Formula; Space group; System; Functional; Result
Sb6STe8; -; sheet; HLE17; "calculated widest band gap in the vicinity of the Fermi level 1.029 eV; calculated E_gap (HOMO-LUMO) 1.029 eV"
ordered Zr0.5Ti0.5Au3; C2/m; neutral missing zirconium atom (v(Zr)), vs. pure elements, 32 atoms/cell; r²SCAN; formation energy E_f 2.66 eV